At the HSE06 level, Sn at the Mg position in cubic MgO (Fm-3m) (charge +2) shows a Sn–O distance to the 6 nearest O neighbors of 2.06 angstrom and a k_stretch(Sn–O) for the 6 nearest O atoms of 8.5 eV/Å².

According to PBEsol, Sn at the Hf position in baddeleyite-type HfO2 (neutral) has a d(Sn–O) to the closest O atom of 2.04 angstrom, a Sn–O stretching force constant for the nearest O atom of 8.4 eV/Å², a Sn–O distance to the 2nd nearest O atom of 2.05 angstrom, a Sn–O stretching force constant for the 2nd nearest O atom of 7.5 eV/Å², a d(Sn–O) for the 3rd–4th nearest O atoms of 2.12 angstrom and a Sn–O bond-stretching force constant k (3rd–4th closest O atoms) of 4.8 eV/Å².

At the r2SCAN level, Sn at the Ga position in monoclinic Ga2O3 (octahedral Ga site, charge +1) shows a Sn–O distance to the 3 nearest O neighbors of 2.03 angstrom, a k_stretch(Sn–O) for the 3 nearest O atoms of 11.1 eV/Å², a 4th shortest Sn–O interatomic distance of 2.08 angstrom, a Sn–O stretching force constant for the 4th nearest O atom of 8.2 eV/Å², a Sn–O distance (5th to 6th nearest O atoms) of 2.10 angstrom and a radial spring constant between tin and the 5th to 6th closest oxygen atoms of 6.4 eV/Å².

According to PBEsol, Sn on Al's site in α-Al2O3 (R-3c) (charge +1) has a Sn–O distance to the 3 nearest O neighbors of 1.97 angstrom, a k_stretch(Sn–O) for the 3 nearest O atoms of 14.8 eV/Å², a Sn–O distance (4th to 6th nearest O atoms) of 2.09 angstrom and a radial spring constant between tin and the 4th to 6th closest oxygen atoms of 7.1 eV/Å².

At the HSE06 level, Sn at the In position in bixbyite In2O3 (S6-symmetric In site, charge +1) shows a Sn–O distance to the 6 nearest O neighbors of 2.09 angstrom and a k_stretch(Sn–O) for the 6 nearest O atoms of 6.3 eV/Å².

According to HSE06, Sn on Zr's site in monoclinic ZrO2 (P21/c) (neutral) has a Sn–O distance (4th to 5th nearest O atoms) of 2.13 angstrom, a radial spring constant between tin and the 4th to 5th closest oxygen atoms of 4.3 eV/Å², a 6th shortest Sn–O interatomic distance of 2.19 angstrom, a Sn–O stretching force constant for the 6th nearest O atom of 1.0 eV/Å², a 7th shortest Sn–O interatomic distance of 2.37 angstrom and a Sn–O stretching force constant for the 7th nearest O atom of -1.9 eV/Å².